DFT results

| Formula | Symmetry | Case | Theory | Remark | Formation energy [eV] |
|---|---|---|---|---|---|
| trigonal CaMg2PAs | P3m1 | neutral P-on-As antisite defect, 45-atom cell, from the pure elements | r²SCAN+D4 | doubtful: it includes the strain energy of another functional's geometry | 0.00 |
| cubic titanium telluride (Ti3Te) | Pm-3n | neutral B at an interstitial site, 32-atom cell, Ti-rich | r2SCAN | - | 1.77 |
| tetragonal MnGa4Al intermetallic | I4/mcm | neutral H at an interstitial site, 24-atom cell, from the pure elements | PBEsol | - | 0.19 |
| cubic ordered Hf0.5Ti0.5Cr2 | F-43m | neutral Cr-on-Ti antisite defect, 24-atom cell, from the pure elements | r²SCAN+rVV10 | - | 1.55 |
| BaLaNO | Pmc21 | neutral F interstitial, 32-atom cell, from the pure elements | SevenNet-l3i5 (machine-learned potential) | doubtful: it relaxed to a cell whose proportions differ from the given one's by over 8% | -4.54 |
| tetragonal Rh14CuAl intermetallic | P4/mmm | neutral vacancy on the Rh sublattice (site 5 of 5), 32-atom cell, from the pure elements | vdW-DF3-opt1 | doubtful: it includes the strain energy of another functional's geometry | 1.89 |
| monoclinic InAl4As2Sb3 | Cm | neutral In-on-As antisite defect (site 2 of 2), 30-atom cell, from the pure elements | HSE06 | doubtful: it includes the strain energy of another functional's geometry | 3.33 |
| tetragonal ScMn4Al8 intermetallic | I4/mmm | neutral vacancy on the Al sublattice (14-fold site), 26-atom cell, from the pure elements | PBEsol | doubtful | 2.84 |